* monoclinic zirconium dioxide, defect pair of chlorine substituting for oxygen and gallium substituting for zirconium, charge -1, spin 1/2, on the O site with 3 Zr at a mean 2.09 Å, about C1 symmetry, nucleus: Cl with 1 Ga at 2.34 Å and 2 Zr at 2.51 to 2.54 Å, part of the defect, 2.51 Å from the atom with the most spin: DD-PBE0 on HSE06 geometries (remark: this charge is never the stable one; the isotropic part lacks core polarization) isotropic hyperfine parameter A_iso of chlorine-35 -1.09 MHz, anisotropic HFCC b for ³⁵Cl (A∥ = a_iso + 2b) 0.47 MHz